Simulation summary

* Sr7Pd8AuF48 [P-1]: HSE06 hybrid DFT crystal density 4.05 g cm⁻³, formation energy with respect to competing phases 5 meV atom⁻¹
* CsLiSn2 [P63/mmc]: r2SCAN+rVV10 crystal density 4.21 g cm⁻³, formation energy with respect to competing phases 34 meV atom⁻¹, atomisation energy per atom 2.71 eV atom⁻¹
* V3Ta2S8 [C2/m]: r2SCAN meta-GGA crystal density 5.41 g cm⁻³, formation energy with respect to competing phases 20 meV atom⁻¹, atomisation energy per atom 5.37 eV atom⁻¹
* Nb18Mg7O36 [P-3m1]: r2SCAN meta-GGA crystal density 5.68 g cm⁻³, formation energy with respect to competing phases 102 meV atom⁻¹, atomisation energy per atom 6.43 eV atom⁻¹, density of states at the Fermi energy 0.11 per eV per atom